[rev-vdW-DF2] Ge2SeS [P21/m]: density = 4.78 g/cm³, energy relative to the most stable decomposition products = 10 meV/atom
[r2SCAN+rVV10] (110)-oriented SnPbTe2 surface [P4/nmm]: IP = 4.48 eV
[PBE] (111)-oriented ZnPt2Ni surface [P4/mmm]: work function Φ = 5.07 eV
[r2SCAN+rVV10] ThTe2I2 [C2/m]: net magnetic moment μ = 0.00 μB per atom
[r2SCAN+rVV10] SrPbB2O6 [R-3]: mean atomic volume = 12.5 A^3/atom
[r2SCAN] Cu2NiSr3 [C2/m]: net magnetic moment μ = 0.00 μB per atom
[PBE] oxygen-bridged dimer of Cl-terminated Si (left) and F-terminated Si(CH2)(O) (right), subjected to +2% strain: steric and strain contribution to the energy = 1.27 eV per dimer, ionisation potential = 5.56 eV
[r2SCAN] Al3ErC3 [P63/mmc]: particle flatness (Wulff model) = 1, weighted surface energy of the Wulff shape = 2.22 J m-2, degree of sphericity of the equilibrium crystal habit = 0.92